Calculated properties

Within PET-MAD-S 1.6 (machine-learned potential), BaZn (space group Pm-3m, cubic) is found to have a volume of 33.7 Å³/atom.

KBiHf2O6 (space group P4/mmm, tetragonal) was studied in DFT (r2SCAN), where its volume equals 13.7 Å³/atom.

L11 PtCu ((0001) in-plane biaxial strain of +1%, no out-of-plane cell relaxation) was studied in DFT (PBE) (remark: doubtful), where its DOS near E_F (about ±0.2 eV) equals 0.457 states/eV per atom.

Zn5S4Se (space group Imm2, orthorhombic) was studied in DFT (r2SCAN), where its volume equals 20.1 Å³/atom.

Within DFT (PBEsol), CSi3 (space group Pm, monoclinic) is found to have a volume of 14.7 Å³/atom.

Within rigid-ion Morse (force field), MnZnTi2O6 (space group R3, rhombohedral) is found to have an elastic stiffness c44 of 46.78 GPa, a Voigt-Reuss-Hill Poisson ratio ν_VRH of 0.299, a longitudinal acoustic velocity (polycrystalline average) of 7.151 km s⁻¹, a polycrystalline shear wave velocity of 3.828 km s⁻¹ and a Debye temperature from elastic constants of 576.2 K.

YScN2 (space group C2/m, monoclinic) was studied in SevenNet-0 (machine-learned potential) (remark: without LO-TO splitting), where its maximum zone-center phonon frequency (no LO-TO splitting) equals 612 cm-1.

Within PBEsol+U, WMoO6 (space group Fm-3m, cubic) is found to have a volume of 13.7 Å³/atom.

Within DFT (PBE), Al2PAs (space group P3m1, trigonal) (constrained to the Ga2PAs lattice) (remark: without LO-TO splitting) is found to have a maximum zone-center phonon frequency (no LO-TO splitting) of 401 cm-1.

Within GFN1-xTB (tight binding), ZrMoS4 (space group P-6m2, hexagonal) (remark: doubtful: it relaxed to a cell whose proportions differ from the given one's by over 8%) is found to have a K_0 of 53 GPa.

Within MACE-MPA-0 (machine-learned potential), Ga3PAsBi (space group Imm2) is found to have a volume of 25.4 Å³/atom.

Within PW91, Pd3AuSn2 (space group P-3m1, trigonal) (+2% [1-100] uniaxial strain) is found to have a volume of 18.2 Å³/atom.

Within DFT (PBE), NaLiTaNbO6 (space group R3, rhombohedral) ((10-10) in-plane biaxial strain of +2%, no out-of-plane cell relaxation) is found to have an average nearest-neighbor distance of 1.977 Å, a shortest Ta–X distance (X in the first shell) of 1.900 Å and a longest center-to-vertex distance in the Ta coordination polyhedron of 2.173 Å.

Within DFT-LDA, CdSnO3 (space group Pnma) is found to have a structural energy difference relative to the Cm form of -102.1 meV atom⁻¹.

Within MACE-MPA-0 (machine-learned potential), CuCr4AlTe8 (space group F-43m) (-2.4% uniaxial strain along [110]) is found to have an energy difference ΔE with respect to the unstrained lattice of 2.371 meV atom⁻¹ and a longitudinal stress in uniaxial tension (+) or compression (−) of -1.154 GPa.

Within DFT-LDA, CsPbClBr2 (space group P4/mmm) is found to have a hole conductivity effective mass (directional harmonic mean) of 0.113 m_0, a G_H of 9.88 GPa, an isotropic Young's modulus in the Voigt–Reuss–Hill (VRH) scheme of 26.40 GPa, an elastic stiffness c11 of 64.17 GPa and an elastic stiffness c12 of 6.94 GPa.

fluorite CdF2 (space group Fm-3m) was studied in DFT (r2SCAN), where its softest optical mode frequency at q = 0 (negative if unstable) equals 234.8 cm-1.

BaSrBi4O12 (space group P2/m, monoclinic) was studied in DFT (r2SCAN) (remark: doubtful: it includes the strain energy of another functional's geometry), where its E_f equals -1.51 eV/atom.

In2SeS (space group Pmn21, orthorhombic) (external pressure of 2 GPa) was studied in DFT-LDA, where its calculated E_gap equals 0.47 eV.

Within DFT (PBE), KBiTe2 (space group R-3m, rhombohedral) ((0001) in-plane biaxial strain of +1.6%, no out-of-plane cell relaxation) is found to have an average nearest-neighbor distance of 3.312 Å, a shortest Bi–X distance (X in the first shell) of 3.208 Å and a longest center-to-vertex distance in the Bi coordination polyhedron of 3.208 Å.

Within DFT (r2SCAN), Cd2HgF6 (space group P-3m1, trigonal) ((0001) plane strained biaxially by -3%) is found to have a m_e* of 0.44 m_0.

Within DFT-LDA, CdSnTe2 (space group P-6m2, hexagonal) (remark: doubtful: it includes the strain energy of another functional's geometry) is found to have an E_f of -0.05 eV/atom.

Within DFT (PBEsol), MgZnSe2 (space group R3m) is found to have a calculated E_gap of 1.68 eV.

Ti2NbN3 (space group P-3m1, trigonal) (+0.75% [0001] uniaxial strain) was studied in DFT (PBE), where its volume equals 10.0 Å³/atom.

Within DFT (PBEsol), Sr2HfPbO6 (space group Fm-3m, cubic) (external pressure of 3 GPa) is found to have a volume of 14.1 Å³/atom.

Within DFT (PBEsol), Y2TaNbO8 (space group C2) (+0.75% uniaxial strain along [001]) is found to have a longest center-to-vertex distance in the O coordination polyhedron of 1.939 Å and a mean ε_trans of -0.220 %.

LaSbSc2O6 (space group R32, rhombohedral) was studied in DFT (PBE) (remark: doubtful: it includes the strain energy of another functional's geometry), where its E_f equals -2.98 eV/atom.

Within DFT (PBE), In2Ga2Al3As7 (space group I-4m2, tetragonal) (constrained to the In2Ga2Al3P7 lattice) is found to have a m_e* of 0.11 m_0.

rubidium iodide (space group Pm-3m, cubic) (constrained to the KI lattice) was studied in GW (G₀W₀@PBEsol), where its calculated minimum direct energy gap equals 5.884 eV. In the lab, unstrained RbI (rocksalt, Fm-3m) shows a band gap of 6.1 eV.

Within DFT (PBEsol), AgGaOTe (space group R3m, rhombohedral) (constrained to the AgGaOSe lattice) (remark: doubtful) is found to have an avg. Fermi velocity v_F of 6.520 10⁵ m/s.

GaAl4P3As2 (space group Imm2, orthorhombic) ((001) plane strained biaxially by +3%) was studied in GFN1-xTB (tight binding), where its energy difference ΔE with respect to the unstrained lattice equals 10.80 meV atom⁻¹ and its average in-plane stress (tensile positive) equals 2.548 GPa.

Within DFT (PBEsol), Sr6CN2Te (space group P4/mmm, tetragonal) (external pressure of 3 GPa) (remark: doubtful: the gap is so narrow that the bands may be crossed or inverted) is found to have a calculated minimum direct energy gap of 0.098 eV.